Simulation summary

Compound & Space group & Case & Method & Remark & Electron effective mass m* [m_0] & experiment \\
\hline
GaSe (gallium selenide) & - & atomically thin sheet & revTPSS & - & 0.16 & - \\
K2HfF6 & C2/c & +2% biaxial strain in the (001) plane, other dimensions held & PBEsol & doubtful & 1.84 & - \\
RbTlBi2O4 & C2, monoclinic & uniaxially strained by +1% along [100] & PBE & doubtful: the k-points may have missed a band edge, or a crossing of bands & 0.69 & - \\
LaYH6O6 & P-6 & +2.4% biaxial strain in the (0001) plane & r2SCAN & - & 0.60 & - \\
h-boron nitride & P63/mmc, hexagonal & -2% (0001) biaxial strain & LDA & - & 0.51 & - \\
TiO2 (titanium dioxide) & P21/c, monoclinic & lattice fixed to that of HfO2 & PBEsol & doubtful: a control may not isolate what it is meant to, or may not be quite as described & 1.21 & unstrained TiO2 (anatase, I41/amd): electron mass = 1 m_e (smallest effective mass, slightly oxygen-deficient) \\
Ba4Hf3ZrS12 & P-1, triclinic & uniaxially strained by -1% along [001] & mBJ & - & 0.45 & - \\
ZnSnO3 (zinc metastannate) & R32, rhombohedral & pressure: 5 GPa & PBEsol & - & 0.19 & - \\